compound	space group	case	theory	remark	formation energy per atom relative to the parent bulk crystal at 0 K [eV/atom]	excess energy per unit nominal surface area at 0 K [J/m^2]
Ta2N	P-3m1, No. 164	suspended 0.81 nm diameter [2-1-10]-oriented nanowire, Ta8N4 per period, 12 atoms in total	RPBE on rescaled r2SCAN geometries	not checked against measurements	1.056	2.53